First-principles data

Sc₂HBr₃ in C2/m
functional: r²SCAN+rVV10
spin polarisation of the current: 100 %

BaEuMgSb₂ in Cmc2₁
functional: r²SCAN+rVV10
spin polarisation of the current: 77 %

Tl₃Ce₃VSe₈ in R-3m
functional: r²SCAN+rVV10
spin polarisation of the current: 100 %

CaRhAsO₆ in P-31c
functional: r²SCAN
spin polarisation of the current: -100 %